{"compound": "Tl2UPuBr8", "space_group": "P2/m", "method": "r²SCAN+U", "average volume per atom [Å³ per atom]": 39.9}
{"compound": "Nb₃Se₄", "space_group": "C2/m, No. 12", "method": "r²SCAN", "elastic tensor component C11 [GPa]": 154, "elastic tensor component C12 [GPa]": 50.2, "elastic tensor component C13 [GPa]": 55.1, "elastic tensor component C22 [GPa]": 167, "elastic tensor component C23 [GPa]": 53.7, "elastic tensor component C33 [GPa]": 188}
{"compound": "CaLa₂YAs₄", "space_group": "P2/m, No. 10", "method": "r²SCAN+rVV10", "density of states at the Fermi level [per eV per atom]": 0.61}
{"compound": "RbUBr6", "space_group": "R-3", "method": "HSE06", "computed bandgap [eV]": 2.86}